## NMe3 adsorbed on Si(100)-(2×1), with one Cl on each dimer atom, coverage 0.85 per nm², intact
r²SCAN+rVV10 results
minimum non-bonding separation of adsorbate N from surface Cl: 3.09 Å